First-principles data

[r²SCAN+rVV10//rev-vdW-DF2] reaction Al(iPr-amd)(C2H5)2* → Al(iPr-amd)(C2H5)* + C2H5* on Al-terminated Ni2Al3(10-11), iPr-amd: N,N'-diisopropylacetamidinate (remark: the same calculation in rev-vdW-DF2 missed its lab check): activation barrier relative to the adsorbed reactant = 1.03 eV, apparent activation barrier, referenced to the gas-phase reactant = -0.88 eV
[r²SCAN] a-InGaO (In:Ga = 1:2), Ga atom (bonded to 5 O at 1.86 to 2.14 Å), quenched structure 5, no defects (remark: such values missed their lab check; a learned potential made the glass; the sign means little, as η is near 1): ⁷¹Ga quadrupole coupling constant (C_Q) = 20.6 MHz, η (EFG) = 0.92
[DD-RSH-CAM] rhombohedral LaAlO3, W_La defect: max. stable charge state q = 3 e, lowest stable charge state = -2 e
[r²SCAN ΔSCF on r²SCAN+rVV10 geometries] adsorbate-free Ge(100) with buckled Ge-Ge dimers in a p(2×2) arrangement, surface Ge atom (bonded to 3 Ge, and to N of the adsorbate; 0.5 Å below the adsorbate-free surface's top heavy atom) beside intact adsorbed NMe3, adsorption density 0.78 nm⁻² (remark: a 3p hole stands in for the 3d one): binding energy E_b of the germanium 3d5/2 level with respect to the vacuum level of the surface without adsorbates (calibrated to one measured line) = 34.18 eV, Ge 3d5/2 relative binding energy (substrate line set to zero) = 0.38 eV, Ge 3d5/2 XPS shift due to initial-state effects, measured from the substrate's own peak = 0.25 eV, final-state contribution to the Ge 3d5/2 core-level shift relative to the substrate peak = 0.13 eV
[r²SCAN+rVV10//rev-vdW-DF2] decomposition of Ir(CH2CHCH)* to Ir* + CH2CHCH* on Al/Ir-terminated IrAl(110) pre-dosed with 5.9 Al(CH3) per nm², surface cell area 1.02 nm² (remark: the same calculation in rev-vdW-DF2 missed its lab check on clean surfaces' barriers; the clean surface was searched harder than the layer; the saddle is mainly another motion than the bond's breaking): transition-state energy relative to that on the clean surface, both referenced to the gas phase = 0.12 eV
[r²SCAN+rVV10 with HSE06 band edges] ZnTe in F-43m, Pb on Zn's site (remark: a further charge may be stable): lowest stable charge state = 0.00 e
[GGA-PBEsol] α-cristobalite SiO2(101) slab bearing 4.9 single silanols (≡Si-OH) per square nanometer of surface, band of the Hf-O stretch of O bonded to Hf and Mg (mixed with the Mg-O stretch of O bonded to Hf and Mg; one mode per cell) at the reacting site after the step Mg-O-H* + HfCl4 → Mg-O-HfCl3* + HCl (earlier: MgCp2 binds at O-H and loses Cp as CpH, then H2O replaces the grafted group's Cp with OH, releasing CpH), cell area 1.6 nm² (remark: not checked against measurements; the product may have lower forms; rough, from few k-points): I_IR per cell (in-plane, x + y) = 450 km/mol
[r²SCAN] a-InGaZnO (In:Ga:Zn = 5:1:6), O atom (bonded to 1 Ga and 2 Zn; 3.09 Å from the defect) at an O vacancy (charge +2; the missing O was bonded to 3 In and 1 Ga; nearest metals In at 2.4 Å, In at 2.5 Å, Ga at 2.6 Å, In at 2.8 Å and Zn at 3.4 Å) (remark: not checked against measurements; a learned potential made the glass; without the cell's charged background, about 0.2 eV higher per unit of positive charge; with the core hole its sign may differ): initial-state O 1s core-level binding energy shift relative to the O average in the defect-free film = 0.30 eV, initial-state O 1s core-level binding energy shift relative to the same atom in the defect-free structure = 0.29 eV
[HSE06 on r²SCAN geometries] a-GaZnO (Ga:Zn = 2:1), O atom (bonded to 1 Ga and 3 Zn; 3.39 Å from the defect) at an O vacancy (charge +2; the missing O was bonded to 2 Ga and 2 Zn; nearest metals Ga at 2.1 Å, Ga at 2.3 Å, Zn at 2.4 Å, Zn at 2.7 Å and Ga at 3.6 Å) (remark: such values missed their lab check; a learned potential made the glass; the sign means little, as η is near 1): ¹⁷O quadrupole coupling constant (C_Q) = 2.38 MHz
[HSE] V_O near the a-HfO2/a-Al2O3 interface, a-Al2O3 side of interface 1, d = 1.9 Å (remark: one site in one model; a metastable level; a lower structure may be missing; this method missed its lab check): (+2/+1) charge transition level above the a-HfO2 VBM = 4.32 eV
[LDA on r²SCAN+rVV10 geometries] (001)-oriented polar orthorhombic Hf0.5Zr0.5O2 (space group Pca2_1) between short-circuited tantalum-terminated TaN(111) electrodes, 8 cation planes thick, ordered alloy, rock-salt TaN strained to fit the film, abrupt single-domain model, polarization counted from cubic fluorite, with 1 O added for each outermost cation at its top interface, polarized away from the top interface (remark: the same calculation in HSE06 missed its lab check): electron Schottky barrier height with polarization pointing away from the interface = 0.69 eV, conduction-band offset from the electrode Fermi level (P toward the interface) = 1.51 eV, hole barrier height for polarization directed away from the interface = 3.32 eV, hole barrier height for polarization directed toward the interface = 2.50 eV
[r²SCAN+rVV10] layered hexagonal (held flat) AlN with Mg on 25% of the cation sites and Ta on 12.5% of the cation sites, clamped to the wurtzite phase's (0001) plane at -3% biaxial strain, one quasi-random Al30Mg12Ta6N48 cell: unit-cell volume per cation site = 19.64 Å3, c/a lattice parameter ratio = 1.492, mean biaxial stress (tension positive) = -46.6 GPa
[r²SCAN-D4//ωB97X-D3(BJ)] gas-phase dissociation V(tBu)Cl3 → V(tBu)Cl2 + Cl (remark: not checked against measurements): bond dissociation energy (BDE) at 0 K = 3.77 eV
[RPBE//rev-vdW-DF2] the reaction Si3H8* + Cl* → SiH3SiH2SiH2* + HCl* on Si-terminated PtSi(011) (axes b < a < c) precovered with 6.3 Cl per nm², 1.58 nm² cell: E_a of the reverse step, with the products adsorbed apart as the reference = 2.12 eV, transition-state energy relative to that on the clean surface, both referenced to the gas phase = 2.88 eV
[HSE] rutile GeO2 in P42/mnm, Rh on Ge's site, net spin 1 μB at charge 0 and 0 μB at charge -1 (remark: such energies were too low in their lab check): vertical optical emission energy, conduction band to defect, charge 0 before capture = 1.11 eV, vertical photoionization energy for electron emission from charge state -1 = 2.58 eV, vertical photoluminescence energy for hole capture at charge -1 = 1.19 eV, vertical photoionization energy for hole emission from charge state 0 = 2.66 eV
[r²SCAN+rVV10] a-Hf2Si2O5N2, reaction Si-O + H2 → Si-H + H-O of one molecule with one Si-O bond, at one 1.63 Å bond picked for a low product, with the attacked Si bonded to 1 O and 3 N, and the leaving O to 1 Si and 2 Hf at angles of 123° and 126° to the bond (remark: barely checked against measurements; a learned potential made the glass; probably about 0.2 eV too low, to judge by coupled cluster on molecules; the search is unsure in glasses with a metal; the highest of 2 saddles; a higher saddle may lie on the way): barrier height ΔE‡ relative to the infinitely separated molecule and glass = 3.46 eV, activation energy relative to the molecule's lowest-energy state next to the bond = 3.69 eV
[r²SCAN] diffusion of the interstitial F along the (101)[010] symmetric tilt grain boundary in θ-CuAl2 (remark: not checked against measurements; a lower structure of the clean boundary exists): diffusion barrier along [010] = 1.68 eV, diffusion barrier along [-101] = 1.68 eV, migration barrier along the easiest direction, referenced to bulk = 1.43 eV, migration barrier in the easiest direction minus the bulk's, plus the segregation energy = 0.78 eV
[r²SCAN+rVV10//rev-vdW-DF2] RuO4* → RuO3* + O* on Ru(10-15) precovered with 14.8 H/nm², surface cell area 1.35 nm² (remark: the same calculation in rev-vdW-DF2 missed its lab check on clean surfaces' barriers; the layer rearranges into a higher form than its reference, and a lower one may exist; the layer has a lower arrangement that the search missed; further bonds break past the saddle): activation barrier relative to the adsorbed reactant = 0.42 eV
[r²SCAN+rVV10//rev-vdW-DF2] bond scission in SiBrCH3* to give CH3* and SiBr* on ZrSi2(021) with Si termination (axis convention c < a < b) (remark: not checked against measurements): ΔE_r (each adsorbed species calculated separately) = -0.61 eV
[r²SCAN] AlN in P6_3mc, (10-10) cleavage through a layer of substitutional Sn on Al sites, wurtzite-type, Sn sheet concentration 1.62 nm⁻², i.e. 1 per 4 (1×1) cells of the plane, no net charge, original interplanar gap of 1.79 Å at the cut, each half ending in Al and N, Sn at the surface following cleavage and relaxation (remark: may depend on the slab's thickness; may be a surface state): energy to raise an electron from the highest filled state to the vacuum level at the face with Sn = 5.41 eV
[PBEsol ΔSCF on HSE06 geometries] Hf0.5Zr0.5O2/SiO2 on Si(001), Si atom (bonded to 4 O at 1.59 to 1.62 Å; 3.5 Å from the defect's centre; 1.7 Å into the amorphous SiO2 from the SiO2/Hf0.5Zr0.5O2 interface nearest the channel's lower face) at an O vacancy (charge +2; 0.9 Å into the amorphous Hf0.5Zr0.5O2 from the SiO2/Hf0.5Zr0.5O2 interface nearest the channel's lower face) in a stack (remark: atoms' shifts narrowly missed their lab check; one small model of the interface; includes a wider rearrangement of the stack; atoms move off their sites; the frozen core made Si's shifts 12% too large in test molecules; includes this model's interface dipole): Si 2p binding energy minus its mean over interior atoms of the silicon without the defect = 3.30 eV, Si 2p initial-state shift with respect to the average binding energy in the interior of the silicon without the defect = 1.31 eV, final-state shift ΔE_FS(Si 2p) from the mean line inside defect-free Si = 1.99 eV
[harmonic transition-state theory on rev-vdW-DF2] HCOOH* → COOH* + H* on Rh(211) precovered with 5.6 Cl/nm², surface cell area 1.07 nm² (remark: this method missed its lab check on clean surfaces' barriers; the barrier may be too high, as the path starts above the reactants' lowest state): log₁₀ of the forward rate constant k_f (s⁻¹) at 200 °C = 6.5, log₁₀ of the forward rate constant k_f (s⁻¹) at 300 °C = 7.4, log₁₀ of the forward rate constant k_f (s⁻¹) at 400 °C = 8.1
[PBEsol on r²SCAN geometries] Ta2AlC in P63/mmc, V migration by the interstitial mechanism (remark: not checked against measurements): activation energy for migration within the (001) plane = 0.88 eV, upper limit on the migration energy for diffusion in all three dimensions = 5.57 eV, formation energy of the highest transition state for V migration, referenced to bulk V = 3.45 eV
[r²SCAN on r²SCAN+rVV10 geometries] 2H-WSe2 (P63/mmc) substitutionally doped with chlorine to 6.7×10²⁰ cm⁻³ (2.08% of the selenium sites), neutral dopants periodically arranged in the layered bulk, cell fixed to the undoped r2SCAN+rVV10 one, spin-orbit interaction omitted (remark: not checked against measurements): number of conduction-band electrons per donor = 1